Within DFT-HSE06, Cd2 Mg2 Se1 Te3 [C2] is found to have a calculated minimum vertical gap between the valence and conduction bands of 2.32 eV, a calculated E$_{g}$ (with SOC) of 2.09 eV and a calculated SOC-corrected minimum direct gap of 2.09 eV.